DFT results

We ran PBEsol on GeLaPtY [Amm2] and found that its V/N is 23.8 Å³ per atom.

When VPtSi [P63/mmc] is calculated with TM (remark: doubtful: it includes the strain energy of another functional's geometry), the enthalpy of formation is -0.59 eV per atom.

We ran r²SCAN+D3(BJ) on KSe4TaTl2 [I-42m] and found that its static relative permittivity is 14.7.

We ran PBEsol+DMFT on Fe2O9PbSr3 [P-3m1] and found that its max. long-lived d moment (PM state) is 3.756 Bohr magnetons and its max. d-shell μ_inst is 3.917 Bohr magnetons.

When BaHgRbSb [F-43m] is calculated with r2SCAN, the lowest zone-centre optic mode frequency (negative when imaginary) is 41.50 cm-1, the mean phonon thermal conductivity κph at a temperature of 300 K is 0.441 W/(m K) and the average κL at 300 K (isotopically pure) is 0.441 W/(m K).

When Cs3RbBr4 [Cmmm] is calculated with MS1, the V/N is 48.8 Å³ per atom.

We ran r2SCAN on GaGeKS4 [I-4] (remark: without LO-TO splitting) and found that its maximum zone-center phonon frequency (no LO-TO splitting) is 392 cm-1.

We ran MACE-MPA-0 (machine-learned potential) on ordered GaP0.75As0.25 [R-3m] and found that its lowest zone-centre optic mode frequency (negative when imaginary) is 64.30 cm-1.

We ran PBEsol on YScO2S [P4mm] and found that its bulk modulus K is 107 GPa.

We ran r²SCAN+D3(BJ) on montroydite (HgO) [Pnma] (-1% biaxial strain in the (001) plane) and found that its energy difference ΔE with respect to the unstrained lattice is 0.875 meV/atom and its average in-plane stress (σxx + σyy)/2 (tensile > 0) is -0.866 GPa.

When Ag2S4SiZn [Pmn2_1] is calculated with SCAN (remark: doubtful: it includes the strain energy of another functional's geometry), the enthalpy of formation is -0.59 eV per atom.

We ran MACE-MPA-0 (machine-learned potential) on AuGeTe4 [C2/m] (-2.4% biaxial strain in the (010) plane) and found that its V/N is 27.1 Å³ per atom.

When C2CuNa [P4/mmm] is calculated with HISS+SOC, the CBM effective mass is 0.39 mₑ.

We ran HSE06 on CdPbBr6 [R-3] and found that its V/N is 31.9 Å³ per atom.

We ran r2SCAN on Ag4Sc3Y [P4/mmm] and found that its enthalpy of formation is -0.29 eV per atom.

We ran Stillinger-Weber (force field) on Hg3STe2 [Imm2] (remark: without LO-TO splitting) and found that its maximum zone-center phonon frequency (no LO-TO splitting) is 329 cm-1.

We ran PBEsol on BeGe2MgP4 [I-4] and found that its calculated band gap is 1.06 eV.

We ran mBEEF on PdCd2 [I4/mcm] (remark: doubtful: it includes the strain energy of another functional's geometry) and found that its enthalpy of formation is -0.28 eV per atom.

We ran LDA on Co3Ga3Mn3NbTa2 [Imm2] (remark: doubtful: it includes the strain energy of another functional's geometry) and found that its enthalpy of formation is -0.32 eV per atom.

When Au3Y4Zn [P4/mmm] is calculated with PBEsol, the C33 is 127.7 GPa, the C44 is 39.24 GPa, the νH is 0.319, the aggregate compressional wave velocity VP is 3.772 km/s, the S-wave velocity of the polycrystalline material is 1.944 km/s and the θD from elastic constants is 230.6 K.

We ran r²SCAN+D3(BJ) on FSeY [P-6m2] and found that its highest Gamma-point phonon wavenumber of the calculated cell is 372.3 cm-1.

We ran PBEsol on LuMo5 [P4/mmm] (+1% uniaxial strain along [100], other dimensions held) and found that its N(E) within ~0.2 eV of EF is 0.751 states/eV per atom, its energy difference ΔE with respect to the unstrained lattice is 1.837 meV/atom and its uniaxial stress (tension positive) is 3.540 GPa.

When Sr2AgCuS4 [C2/m] is calculated with PBEsol, the shear modulus (VRH average) is 16.27 GPa, the Young's modulus (Voigt–Reuss–Hill average) is 44.14 GPa, the νH is 0.356, the aggregate compressional wave velocity VP is 4.138 km/s, the S-wave velocity of the polycrystalline material is 1.955 km/s and the θD from elastic constants is 229.8 K.

We ran SevenNet-0 (machine-learned potential) on La6P4SSe [C2/m] and found that its enthalpy of formation is -1.81 eV per atom.